rSCAN gives Mg2GeSiN4 (Pc) (-2% uniaxial strain along [100]) an electron effective mass m* of 0.32 m_0. PBEsol gives InScAlN3 (P21) an electron effective mass m* of 0.44 m_0. r2SCAN gives Zr3SiO8 (Pmmm) an electron effective mass m* of 0.89 m_0. LDA predicts that Sc4InN5 (R-3m) (+1% uniaxial strain along [11-20]) (remark: doubtful) has an electron effective mass m* of 0.35 m_0. PBEsol predicts that CdZn3Se2Te2 (Pm) (+2.4% biaxial strain in the (001) plane, other dimensions held) has an electron effective mass m* of 0.06 m_0. PBE gives HgZn7Se4S4 (Pm) (biaxially strained by +2% in the (001) plane) an electron effective mass m* of 0.10 m_0. In the lab, unstrained TiO2 (anatase, I41/amd) shows an electron mass of 1 m_e (smallest effective mass, slightly oxygen-deficient). PBEsol gives TiO2 (P42/mnm) (on the lattice of SnO2) (remark: doubtful) an electron effective mass m* of 1.04 m_0. PBEsol gives HfSiC2 (Cm) (remark: doubtful) an electron effective mass m* of 0.72 m_0. Experimentally, unstrained SiC (15R, R3m) has an electron mass of 1 m_e. PBEsol gives 15R-SiC (R3m) (biaxially strained by -1.5% in the (0001) plane) an electron effective mass m* of 0.35 m_0. r2SCAN predicts that CuAgN2O4 (Cm) (remark: doubtful) has an electron effective mass m* of 2.51 m_0. PBEsol predicts that GaTaC2 (P6_3mc) has an electron effective mass m* of 0.57 m_0. LDA gives YGaN2 (P3m1) an electron effective mass m* of 0.14 m_0. PBE+D3(BJ) predicts that InGa2AlSe4 (P3m1) has an electron effective mass m* of 0.12 m_0. Experiment gives SiO2 (amorphous) an electron mass of 0.5 m_e (film, tunnelling effective mass, thermally grown thin oxide, Fowler-Nordheim tunnelling). PBEsol predicts that moganite (SiO2) (C2/c) (+2% uniaxial deformation along [001], cell otherwise fixed) has an electron effective mass m* of 0.51 m_0. PBEsol gives Sc2TaNbO8 (I-4) (ε_biax = -3% in the (001) plane, all other strains zero) an electron effective mass m* of 3.29 m_0. r2SCAN gives WMoS2Se2 (P-6m2) an electron effective mass m* of 0.50 m_0.